{"compound": "YCuAs2", "space_group": "P4/nmm", "system": "(100) surface, 7.7 Å film", "method": "DFT-r2SCAN", "work function φ [eV]": 4.0}
{"compound": "PbF2", "space_group": "P212121", "method": "DFT-PBE", "remark": "doubtful: it includes the strain energy of another functional's geometry", "enthalpy of formation [eV atom⁻¹]": -2.4, "observed": "PbF2 (phase not stated): formation enthalpy = -158.5 kcal/mol (single crystal, 298 K)"}